Within HSE06 ΔSCF on r2SCAN geometries, H<sub>i</sub> in tungstenite (WS<sub>2</sub>) [P6<sub>3</sub>/mmc] (2H polytype, at the measured lattice, charge -1, atom: S with 1 H at 1.47 Å and 3 W at 2.42 to 2.71 Å, 1.5 Å from the defect) (remark: such values missed their lab check, which had only other elements) is found to have a ΔE<sub>B</sub>(S 2p) relative to the perfect crystal of -0.15 eV.

S<sub>Si</sub> in 4H-SiC (4H polytype, charge +2, on the Si site with 4 C at 1.88 to 1.89 Å, atom: S with 4 C at 1.80 Å, part of the defect) was studied in PBEsol ΔSCF on r2SCAN geometries (remark: such values missed their lab check, which had only other elements), where its S 2p core-level shift with respect to S_C in the +2 charge state equals 3.00 eV.

Within PBEsol ΔSCF on r2SCAN geometries, S<sub>O</sub>-F<sub>i</sub> in alpha-quartz SiO<sub>2</sub> (charge -1, atom: S with 2 Si at 2.03 to 2.30 Å, part of the defect) (remark: such values missed their lab check, which had only other elements) is found to have a S 2p core-level shift with respect to S_O in the 0 charge state of -2.12 eV.

Na on Zn's site next to S on O's site in wurtzite ZnO [P63mc] (charge +3, atom: S with 2 O at 1.63 Å, 1 Zn at 2.38 Å and 1 Na at 2.65 Å, part of the defect) was studied in PBEsol ΔSCF on r2SCAN geometries (remark: such values missed their lab check, which had only other elements), where its S 2p core-level shift with respect to S_O in the 0 charge state equals 4.67 eV.